Ru diffusion along the coincidence interface of Mo(001) with TiN(001), matched at 8:9 surface cells, rotated by 45°, TiN strained by -0.7% and -0.7%; GGA-PBEsol (remark: the same calculation in r2SCAN missed its lab check; an idealized interface); E(substitutional Ru) − E(most stable Ru state there) 0.00 eV; relative stability of the Ru_Mo–V_Mo pair (energy above the most stable Ru state there) 0.81 eV; interstitial or interstitialcy Ru defect energy, with the most stable Ru state there as zero 2.03 eV